Simulation summary

| formula | system | method | remark | CBM depth below vacuum [eV] |
|---|---|---|---|---|
| Sn2TiS6 | sheet | HSE06 | - | 5.96 |
| SnO | sheet, +1% uniaxial strain along a shortest lattice vector | PBE+D3(BJ) | - | 2.40 |
| Bi1 Nb1 S2 Se2 | atomically thin sheet, +4.5% equibiaxial in-plane strain | GGA-PBE | doubtful | 5.07 |
| Bi1 Sb1 Sn1 Te4 | atomically thin sheet, -1% equibiaxial in-plane strain | GGA-PBE | - | 4.10 |
| platinum disulfide (PtS2) | atomically thin sheet | r²SCAN | - | 4.63 |
| Ga5 In1 Se1 Te5 | atomically thin sheet, +2.25% equibiaxial in-plane strain | GGA-PBE | doubtful | 4.21 |
| ordered MoS0.5Se1.5 | atomically thin sheet, +0.75% equibiaxial in-plane strain | GGA-PBEsol | doubtful | 4.16 |
| Bi1 Sb1 Te3 | atomically thin sheet, +3% equibiaxial in-plane strain | GGA-PBEsol | - | 4.84 |
| Sb2 Se1 Te2 | atomically thin sheet, +0.5% uniaxial strain along the shortest lattice vector | PBE+D3(BJ)+SOC | doubtful | 4.84 |
| Br1 I1 Sn1 | atomically thin sheet | GGA-PBE | doubtful | 4.22 |
| ordered In0.5Ga0.5S0.5Se0.5 | atomically thin sheet, +1% uniaxial strain along the shortest lattice vector | GGA-PBE | doubtful | 4.65 |
| ordered Hf0.75Ti0.25S2 | atomically thin sheet, -1% equibiaxial in-plane strain | r²SCAN | - | 5.62 |